First-principles data

## Hf2PtAl3 in Cmmm
PBEsol results
density of states within about 0.2 eV of the Fermi energy: 0.527 states/eV per atom
isotropic shear modulus μ (Hill approximation): 76.20 GPa
VRH-averaged elastic modulus E: 193.3 GPa
Poisson's ratio (Voigt–Reuss–Hill average): 0.268
polycrystalline P-wave velocity: 4.821 km/s
S-wave velocity of the polycrystalline material: 2.714 km/s

## MnSr2O2F2 in I4/mmm, on the lattice of Sr2CuO2F2
MS-B86bl results
density of states within about 0.2 eV of the Fermi energy: 0.265 states/eV per atom
spin polarisation in the vicinity of the Fermi level: -87.69 %
maximum site-projected spin moment: 2.829 Bohr magnetons

## intermetallic CaZnIn5 in P4/mmm
PBEsol results
c33: 71.96 GPa
c44: 12.47 GPa
Poisson's ratio (Voigt–Reuss–Hill average): 0.352
polycrystalline P-wave velocity: 3.136 km/s
S-wave velocity of the polycrystalline material: 1.497 km/s
θD from the mean sound velocity: 173.0 K

## ordered Rb0.5K0.5AgTe in P-3m1
PBEsol results
θD from the mean sound velocity: 182.6 K

## Y2Pt6B (yttrium platinum boride) in Fm-3m, on the lattice of Y2Ni6B
r2SCAN results
density of states within about 0.2 eV of the Fermi energy: 0.620 states/eV per atom

## Ti4CN3 in Pmmm, on the lattice of Zr4CN3
HSE06 results
density of states within about 0.2 eV of the Fermi energy: 0.405 states/eV per atom

## AuPbAs in P3m1
SevenNet-l3i5 (machine-learned potential) results
remark: without LO-TO splitting
maximum zone-center phonon frequency (no LO-TO splitting): 120 1/cm

## YCuS2 (yttrium copper sulfide) in P2/m
r²SCAN+D3(BJ) results
remark: doubtful: it includes the strain energy of another functional's geometry
heat of formation: -1.67 eV/atom